Calculated properties

[HSE06] ordered TaW0.5Mo0.5S4 in P3m1, trigonal, yttrium incorporated on the tantalum sublattice (site 1 of 2), sublattice concentration 1/6: density of states within about 0.4 eV of the Fermi level = 0.238 states/eV per atom